DFT results

formula, space group, theory, result
GaTe2O4F3, Pc, HSE06+D3, formation energy -1.63 eV/atom
Ag-Zr-Ga compound Ag2ZrGa, I4/mmm, r²SCAN, density 8.66 g/cm³; energy above competing phases 244 meV/atom; cohesive energy 3.69 eV/atom; states at Fermi level 0.54 per eV per atom
Ba3Zn3N4, C2/m, r²SCAN, volume 22.7 Å³/atom
RuCrSbO7, P-1, r²SCAN+U+rVV10, density 5.68 g/cm³; energy above competing phases 85 meV/atom; states at Fermi level 0.05 per eV per atom